Computed values

Crystal	Space group	System	Theory	Remark	σ_abs at the first P K-edge XAS peak (BSE) [Mb]
monoclinic PHF4	P2_1/c, no. 14	-	the Bethe-Salpeter equation for an X-ray absorption spectrum (on r2SCAN's bands)	-	0.57
triclinic ZnC3H9P2O6N·H2O	P-1, no. 2	-	the Bethe-Salpeter equation for an X-ray absorption spectrum (on r2SCAN's bands)	at one of P's 2 sites	0.66
orthorhombic PF3	Pnma, no. 62	element: P	the Bethe-Salpeter equation for an X-ray absorption spectrum (on r2SCAN's bands)	-	1.23
cubic SiPF7	P2_13, no. 198	element: P	the Bethe-Salpeter equation for an X-ray absorption spectrum (on r2SCAN's bands)	-	1.25